PdNiAuSn (I-4m2) was studied in DFT (PBEsol) (remark: doubtful), where its bulk resistivity at room temperature equals 14.5 uOhm cm.
Within DFT (PBEsol), In2BiSbS6 (Pmn21) is found to have a lowest zone-centre optic mode frequency (negative when imaginary) of 21.27 cm⁻¹.
Within DFT-LDA, Rb3ScBr6 (R-3) is found to have a cell volume per atom of 34.8 A^3/atom.
Cd4ZnSe2Te3 (R3m) was studied in PET-OMat-S (machine-learned potential), where its heat of formation equals -0.49 eV/atom.
B3 BeS (under uniaxial strain of +2% in the [110] direction, other dimensions fixed) was studied in HSE12s, where its theoretical band gap equals 4.04 eV. Experiment gives unstrained BeS (F-43m) a band gap of 5.5 eV.
MgBiO3 (R-3) was studied in BEEF-vdW (remark: without LO-TO splitting), where its highest phonon wavenumber at q = 0 (without LO–TO splitting) equals 521 cm⁻¹.
Within PET-MAD-S 1.6 (machine-learned potential), Y3Cu2PdIn3 (P-62m) (remark: doubtful: it relaxed to a cell whose proportions differ from the given one's by over 8%) is found to have a heat of formation of -0.64 eV/atom.
Within DFT (r2SCAN), Cu2InScO4 (C2/m) (on the lattice of Cu2InAlO4) is found to have an average distance from each atom to its closest neighbor of 1.854 angstrom and a mean Sc-site bond distance (CN = 6) of 2.054 angstrom.
NbV2 (Fd-3m) was studied in DFT-LDA, where its cell volume per atom equals 14.4 A^3/atom.
Be2Zn3S4Se (I-4m2) (shear strain of +3.6% between the [100] and [001] directions) was studied in DFT (PBEsol) (remark: without LO-TO splitting), where its highest phonon wavenumber at q = 0 (without LO–TO splitting) equals 591 cm⁻¹.
Within DFT-LDA, MgTlInZnF6 (F-43m) is found to have a ΔE_mix vs. Fm-3m MgTl2ZnF6 and Fm-3m MgIn2ZnF6 of -0.230 meV per atom.
InSeH (P1) was studied in evGW0@r²SCAN, where its theoretical band gap equals 2.49 eV.